GaAs (111)B (clean, 2x2 reconstruction), neutral Ge atom on Ga's site, 1.66 nm² cell by r2SCAN+rVV10 (remark: this method missed its lab check; a structure isn't fully relaxed; includes a rearrangement of the surface) → segregation energy from the sixth to the fourth atomic layer, negative if favourable -0.08 eV